Calculated properties

We ran hybrid DFT (HSE06) on Sr3SbBO3 (P6_3/mmc) and found that its calculated band gap is 2.93 eV.
When La4Ni3Rh (Pmm2) is calculated with DFT (r2SCAN), the formation energy is -0.40 eV per atom.
When Pb2TeSe (R-3m) is calculated with r2SCAN+rVV10, the shear modulus is 28.6 GPa and the Young's modulus is 72 GPa.
When ZrTi2N (C2/m) is calculated with DFT (r2SCAN), the bulk modulus is 143 GPa.
When the (103) facet of In2BiSe (I4_1/amd) is calculated with r2SCAN+rVV10, the surface energy is 0.54 J/m².
We ran DFT (r2SCAN) on ScNi3Si2 (C2/m) and found that its volume is 13.0 Å³ per atom.
We ran r2SCAN+DMFT at 600 K with a fixed double counting, paramagnetic on FeCoAs4 (P2/m) and found that its paramagnet's gap by DMFT is 0.0 eV, its largest instantaneous local moment along one axis by DMFT is 1.63 μB and its paramagnet's largest lasting local moment along one axis by DMFT is 0.40 μB.
We ran r2SCAN+rVV10 on the (0001) facet of PbTi(BO3)2 (R-3) and found that its ionization energy is 5.31 eV.
We ran DFT-PBEsol on TiZn2 Laves phase and found that its bulk modulus is 122 GPa.
We ran DFT (r2SCAN) on the (112) surface of NdNi2Bi2 (P4/nmm) (no spin) and found that its work function is 3.88 eV.
When In2AlN3 (Cmc2_1) is calculated with DFT (r2SCAN), the volume is 13.6 Å³ per atom.
When Cu3Ga3Te4Se2 (C2) is calculated with r2SCAN+rVV10, the shear modulus is 29 GPa and the Young's modulus is 75 GPa.